Calculated properties

We ran harmonic transition-state theory on rev-vdW-DF2 on the reaction Ir(C2H4)2(acac)* → Ir(CH3C(O)CC(CH3)O)(C2H4)2* + H* on Ir(111) precovered with 2.5 acac per nm² (1.61 nm² cell, acac: acetylacetonate) (remark: this method missed its lab check on clean surfaces' barriers; the barrier may be far too high, as the path may not begin at the reactant's lowest pose; may be too fast, as any rise to the separated fragments isn't counted) and found that its log10 of the forward rate constant in s⁻¹ (200 °C) is -2.2, its log10 of the forward rate constant in s⁻¹ (300 °C) is -0.3 and its log10 of the forward rate constant in s⁻¹ (400 °C) is 1.1.
We ran harmonic transition-state theory on optB88-vdW//rev-vdW-DF2 on the surface reaction Al(CH₃CH(CH₂)CH₃)3(a) → Al(CH₃CH(CH₂)CH₃)2(a) + CH₃CH(CH₂)CH₃(a) on Al/Ni-terminated NiAl(110) with a preadsorbed PF₃ density of 1.8 nm⁻² (1.64 nm² surface supercell) (remark: the same calculation in rev-vdW-DF2 missed its lab check on clean surfaces' barriers; an adsorbed state may be short-lived; the saddle has no imaginary mode on a rigid slab; may be too fast, as any rise to the separated fragments isn't counted) and found that its log10 of the forward rate constant in s⁻¹ (200 °C) is 9.5, its log10 of the forward rate constant in s⁻¹ (300 °C) is 10.0 and its log10 of the forward rate constant in s⁻¹ (400 °C) is 10.3.
When RuO(C₆H₆)* dissociation to Ru(C₆H₆)* + O* at the (0001) surface of ruthenium is calculated with harmonic transition-state theory on r²SCAN+rVV10//rev-vdW-DF2 (remark: the same calculation in rev-vdW-DF2 missed its lab check on barriers; an adsorbate's ring lies on the surface, and has nearly left its metal), the log10 of the forward rate constant in s⁻¹ (200 °C) is 9.1, the log10 of the forward rate constant in s⁻¹ (300 °C) is 9.9 and the log10 of the forward rate constant in s⁻¹ (400 °C) is 10.5.
We ran harmonic transition-state theory on optB88-vdW//rev-vdW-DF2 on the bimolecular surface step between Rh(acac)* and O* on Rh(100) that yields Rh(CH₃C(O)CHC(CH₂)O)* + OH* (acac: acetylacetonate) (remark: the same calculation in rev-vdW-DF2 missed its lab check on barriers) and found that its log10 of the forward rate constant in s⁻¹ (200 °C, per site at unit coverages) is 1.9, its log10 of the forward rate constant in s⁻¹ (300 °C, per site at unit coverages) is 3.8, its log10 of the forward rate constant in s⁻¹ (400 °C, per site at unit coverages) is 5.1 and its log10 of the backward rate constant in s⁻¹ (300 °C, per site at unit coverages) is 0.9.
When *N₂O → *N₂ + *O on CH₂CHCHCH₂*-precovered Mo(110), 1.8 CH₂CHCHCH₂* nm⁻² (1.12 nm² surface supercell) is calculated with harmonic transition-state theory on rev-vdW-DF2 (remark: this method missed its lab check on clean surfaces' barriers; the layer rearranges into a higher form than its reference, and a lower one may exist; an adsorbed state may be short-lived; it may split as it lands; the layer has a lower arrangement that the search missed; no saddle, as the path falls straight to the products), the log10 of the forward rate constant in s⁻¹ (200 °C) is 13.0, the log10 of the forward rate constant in s⁻¹ (300 °C) is 13.1 and the log10 of the forward rate constant in s⁻¹ (400 °C) is 13.1.
When the surface reaction SiH₂Cl₂* → SiHCl₂* + H* on the silicon-terminated (111) face of C54-phase TiSi₂ at an initial CH₃CH(CH₃)O coverage of 4.4 per nm² (1.36 nm² surface supercell) is calculated with harmonic transition-state theory on RPBE//rev-vdW-DF2 (remark: the surface itself rearranges; the layer rearranges into a lower form than its reference; an adsorbed state may be short-lived; the layer has a lower arrangement that the search missed; counts from the reactant's rearranged layer; the top may be too high, as its layer is in a higher form than the reactant's; the search may have missed a lower arrangement of the layer; getting through the layer probably has a higher barrier; the reactant is unbound in this method, so this means little), the log10 of the forward rate constant in s⁻¹ (200 °C) is -11.5, the log10 of the forward rate constant in s⁻¹ (300 °C) is -7.6 and the log10 of the forward rate constant in s⁻¹ (400 °C) is -4.8.
We ran harmonic transition-state theory on r²SCAN+rVV10//rev-vdW-DF2 on SiCl₄* dissociation to SiCl₃* + Cl* on the (112) face of Si-terminated tetragonal MoSi₂ carrying 1.8 C₆H₆ per nm² (1.65 nm² surface supercell) (remark: the same calculation in rev-vdW-DF2 missed its lab check on clean surfaces' barriers; may be too fast, as any rise to the separated fragments isn't counted) and found that its log10 of the forward rate constant in s⁻¹ (200 °C) is 3.6, its log10 of the forward rate constant in s⁻¹ (300 °C) is 5.1, its log10 of the forward rate constant in s⁻¹ (400 °C) is 6.1 and its log10 of the reaction probability per collision from the gas (300 °C, if the layer doesn't block it) is -6.2.